r2SCAN predicts that AuCa$_{4}$Ga (space group C2/c, no. 15) has a Fermi-level DOS projected onto Ca 3d orbitals (per eV per Ca atom) of 0.50, a Fermi-level DOS projected onto Au 5d orbitals (per eV per Au atom) of 0.035, a Fermi-level DOS projected onto Ga 4s orbitals (per eV per Ga atom) of 0.028 and a Fermi-level DOS projected onto Ga 4p orbitals (per eV per Ga atom) of 0.91.
r2SCAN predicts that FeTa$_{8}$ (space group I4/mmm, no. 139) has a Fermi-level DOS projected onto Ta 5d orbitals (per eV per Ta atom) of 0.89 and a Fermi-level DOS projected onto Fe 3d orbitals (per eV per Fe atom) of 0.74.
r2SCAN predicts that AmCe$_{2}$O$_{6}$ (space group P$\bar{3}$m1, no. 164) has a Fermi-level DOS projected onto Ce 5d orbitals (per eV per Ce atom) of 0.004, a Fermi-level DOS projected onto Ce 4f orbitals (per eV per Ce atom) of 0.045, a Fermi-level DOS projected onto Am 6d orbitals (per eV per Am atom) of 0.022, a Fermi-level DOS projected onto Am 5f orbitals (per eV per Am atom) of 1.56 and a Fermi-level DOS projected onto O 2p orbitals (per eV per O atom) of 0.089.
r2SCAN predicts that GaIn$_{2}$Sr (space group Amm2, no. 38) has a Fermi-level DOS projected onto Sr 4d orbitals (per eV per Sr atom) of 0.34, a Fermi-level DOS projected onto In 5s orbitals (per eV per In atom) of 0.061, a Fermi-level DOS projected onto In 5p orbitals (per eV per In atom) of 0.21, a Fermi-level DOS projected onto Ga 4s orbitals (per eV per Ga atom) of 0.076 and a Fermi-level DOS projected onto Ga 4p orbitals (per eV per Ga atom) of 0.29.
r2SCAN predicts that Ni2PtCu (space group Cmmm) has a Fermi-level DOS projected onto Ni 3d orbitals (per eV per Ni atom) of 1.13, a Fermi-level DOS projected onto Pt 5d orbitals (per eV per Pt atom) of 0.54 and a Fermi-level DOS projected onto Cu 3d orbitals (per eV per Cu atom) of 0.24.
r2SCAN predicts that ScNbCoRu (space group F-43m) has a Fermi-level DOS projected onto Sc 3d orbitals (per eV per Sc atom) of 0.21, a Fermi-level DOS projected onto Nb 4d orbitals (per eV per Nb atom) of 0.65, a Fermi-level DOS projected onto Co 3d orbitals (per eV per Co atom) of 0.21 and a Fermi-level DOS projected onto Ru 4d orbitals (per eV per Ru atom) of 0.17.
r2SCAN gives Ge$_{2}$LaZn$_{3}$ (space group C2/m, no. 12) a Fermi-level DOS projected onto La 5d orbitals (per eV per La atom) of 0.68, a Fermi-level DOS projected onto La 4f orbitals (per eV per La atom) of 0.14, a Fermi-level DOS projected onto Zn 3d orbitals (per eV per Zn atom) of 0.010, a Fermi-level DOS projected onto Ge 4s orbitals (per eV per Ge atom) of 0.053 and a Fermi-level DOS projected onto Ge 4p orbitals (per eV per Ge atom) of 0.23.
r2SCAN predicts that SrZn$_{6}$ (space group Pnma, no. 62) has a Fermi-level DOS projected onto Sr 4d orbitals (per eV per Sr atom) of 0.54 and a Fermi-level DOS projected onto Zn 3d orbitals (per eV per Zn atom) of 0.007.
r2SCAN predicts that FeNiScZr (space group P4mm, no. 99) has a Fermi-level DOS projected onto Sc 3d orbitals (per eV per Sc atom) of 0.39, a Fermi-level DOS projected onto Zr 4d orbitals (per eV per Zr atom) of 0.43, a Fermi-level DOS projected onto Fe 3d orbitals (per eV per Fe atom) of 0.62 and a Fermi-level DOS projected onto Ni 3d orbitals (per eV per Ni atom) of 0.31.
r2SCAN predicts that Ba2Ag4Sn5 (space group Immm) has a Fermi-level DOS projected onto Ba 5d orbitals (per eV per Ba atom) of 0.46, a Fermi-level DOS projected onto Ag 4d orbitals (per eV per Ag atom) of 0.049, a Fermi-level DOS projected onto Sn 5s orbitals (per eV per Sn atom) of 0.083 and a Fermi-level DOS projected onto Sn 5p orbitals (per eV per Sn atom) of 0.51.
r2SCAN gives Fe$_{2}$Ge$_{2}$U (space group I4/mmm, no. 139) a Fermi-level DOS projected onto U 6d orbitals (per eV per U atom) of 0.43, a Fermi-level DOS projected onto U 5f orbitals (per eV per U atom) of 0.94, a Fermi-level DOS projected onto Fe 3d orbitals (per eV per Fe atom) of 0.57, a Fermi-level DOS projected onto Ge 4s orbitals (per eV per Ge atom) of 0.014 and a Fermi-level DOS projected onto Ge 4p orbitals (per eV per Ge atom) of 0.15.
r2SCAN predicts that Al$_{3}$CaNi$_{2}$ (space group P6/mmm, no. 191) has a Fermi-level DOS projected onto Ca 3d orbitals (per eV per Ca atom) of 0.39, a Fermi-level DOS projected onto Ni 3d orbitals (per eV per Ni atom) of 0.37 and a Fermi-level DOS projected onto Al 3p orbitals (per eV per Al atom) of 0.34.